DFT results

## AuKS (Cmcm, #63)
r²SCAN and r²SCAN+rVV10 results
static relative permittivity: 8.2

## Mg(OH)F (magnesium hydroxide fluoride) (Pnma, #62)
DFT-r2SCAN results
static relative permittivity: 5.9

## LiNO3 (R-3c)
DFT-r2SCAN results
static relative permittivity: 6.8

## KZnB3O6 (P-1)
DFT-r2SCAN results
static relative permittivity: 5.3

## Ag₂SrGeSeS₃ (P1, #1)
DFT-r2SCAN results
static relative permittivity: 13.7

## Ga₂Sr₃As₄ (C2/c, #15)
r²SCAN and r²SCAN+rVV10 results
static relative permittivity: 17.0

## titanium(IV) oxide-II
DFT-r2SCAN results
static relative permittivity: 64.8
experimental value: TiO2 (rutile, P42/mnm): static permittivity 100 (ceramic)

## Er3GaS6 (Cmc21)
DFT-r2SCAN results
static relative permittivity: 12.8

## InAg₄F₇ (P-1, #2)
DFT-r2SCAN results
static relative permittivity: 21.1

## Bi₂GeO₅ (Cm, #8)
DFT-r2SCAN results
static relative permittivity: 20.6

## Cu₂Sr₄O₇ (P2₁/c, #14)
DFT-r2SCAN results
static relative permittivity: 14.6

## Cs2Zn3S4 (Ibam)
r²SCAN and r²SCAN+rVV10 results
static relative permittivity: 8.6

## CsSCN (caesium thiocyanate) (Pnma, #62)
r²SCAN and r²SCAN+rVV10 results
static relative permittivity: 5.0

## shandite SnInCo₃S₂
DFT-r2SCAN results
static relative permittivity: 51.9

## cubic trisodium antimonide (Fm-3m, #225)
r²SCAN and r²SCAN+rVV10 results
static relative permittivity: 20.2

## ZnCa₂F₆ (P2₁/c, #14)
DFT-r2SCAN results
static relative permittivity: 7.1

## HgTl₂GeTe₄ (I-42m, #121)
r²SCAN and r²SCAN+rVV10 results
static relative permittivity: 29.9

## K5CuAs2 (P63/mmc)
r²SCAN and r²SCAN+rVV10 results
remark: has imaginary modes
static relative permittivity: 11.7

## Sr₂Ba₂P₂O (I4/mmm, #139)
r²SCAN and r²SCAN+rVV10 results
static relative permittivity: 30.3

## Co2SiO4 (Pnma)
r²SCAN+U and HSE06 results
static relative permittivity: 8.1

## In₂Cu₂Te₃S (C2, #5)
r²SCAN and r²SCAN+rVV10 results
static relative permittivity: 14.0

## YBiB₂O₆ (R-3, #148)
DFT-r2SCAN results
static relative permittivity: 20.7

## SrHBr (strontium hydride bromide) (P4/nmm, #129)
DFT-r2SCAN results
static relative permittivity: 9.2

## InMgAgF₆ (P4₂nm, #102)
DFT-r2SCAN results
static relative permittivity: 6.1